DFT results

formula & case & theory & remark & quadrupole coupling C_Q of ¹¹⁵In [MHz] \\
\hline
amorphous InGaZnO$_4$ with a low mass density of 5.24 g cm⁻³ & In atom (bonded to 6 O; 3.08 Å from the defect) at interstitial H (charge +1; as a hydroxyl; nearest metals Ga at 2.4 Å, Zn at 2.4 Å, In at 3.1 Å, Ga at 3.3 Å and Ga at 3.3 Å) & HSE06 on r²SCAN geometries & such values missed their lab check, which had only other elements; a learned potential made the glass & -209 \\